DFT results

Calculations on the reaction Al(N(CH3)2)2(dmap)* → Al(N(CH3)2)2* + dmap* on Al-terminated NiAl(100) (dmap: 1-dimethylamino-2-propoxide) with r²SCAN+rVV10//rev-vdW-DF2 (remark: the same calculation in rev-vdW-DF2 missed its lab check) yield an activation energy from the adsorbed reactant of 0.49 eV and a transition-state energy relative to the gas-phase reactant of -3.06 eV.

With DFT-PBEsol, we obtain for rutile TiO2 codoped with 3 Ta_Ti and 1 Li_Ti per 16 f.u. (minimum-energy configuration among those examined, no residual stress, sp. gr. Cm, rutile parent-cell axes (a ≤ b)) (remark: the same calculation in PBEsol on the r2SCAN+rVV10 structure missed its lab check; the rutile cell can't hold a distortion that may lower it) an optical dielectric constant ε_opt (E ∥ a) of 6.65, a high-frequency relative permittivity ε∞ in the b direction of 6.65 and a high-frequency dielectric constant along c of 7.74.

With DFT-r2SCAN, we obtain for an O atom (bonded to 4 Zn; 2.53 Å from the defect) at interstitial H (charge -1; as H on metal; nearest metals Zn at 1.6 Å, Zn at 1.6 Å, Zn at 2.6 Å, Zn at 2.7 Å and Zn at 2.9 Å) in amorphous oxide of In and Zn in the atomic ratio 1:5 (remark: not checked against measurements; a learned potential made the glass; the structure isn't a minimum in HSE06; usually not the lowest form at this charge; includes a lasting rearrangement of the glass; without the cell's charged background, about 0.2 eV higher per unit of positive charge; with the core hole its sign may differ) an initial-state ΔBE(O 1s) vs. the O mean in the defect-free film of 0.03 eV and an O 1s binding energy shift without final-state effects, relative to the same atom in the absence of the defect of 0.06 eV.

With r²SCAN+rVV10, we obtain for the etch step (*O)3Si(CH3) + HF(g) + H2O(g) → (*O)2SiF(CH3) + *OH + H2O(g) (HF breaking the Si-O back bond, with H2O as the proton's relay) on α-cristobalite SiO2(101) with 4.9 Si-CH3 per nm² (1.63 nm² cell) an interatomic distance between the newly bonded Si and F atoms in the product of 1.62 Å and an interatomic distance between the newly bonded O and H atoms in the product of 0.96 Å.